First-principles data

Q: What does r²SCAN+rVV10 with HSE06 band edges give for Cl on O's site in alpha-V2O5 in Pmmn (site 4e at 0.25 0.1 0.49) (remark: further charges may be stable)?
A: The unpaired electrons (charge +1) is 0.00 and the unpaired electrons (charge 0) is 1.